| Formula | Symmetry | Functional | Result |
|---|---|---|---|
| As7Co12Mg2 | #174 | r2SCAN | minimum Co–As interatomic distance 2.24 Å; minimum Mg–As interatomic distance 2.82 Å |
| C5H11NNiO7S | P21 | r²SCAN+rVV10 | K/μ 2.95; vl 4.32 km/s; shear wave velocity 2.09 km/s; average elastic wave velocity vm 2.35 km/s; θD 337 K; minimum lattice thermal conductivity 1.1 W/(m K) |
| As4HfTi3 | #156 | r2SCAN | minimum Ti–As interatomic distance 2.53 Å; minimum Hf–As interatomic distance 2.64 Å |
| P2Pd7Y | #139 | r2SCAN | atomic volume 16.0 Å3/atom |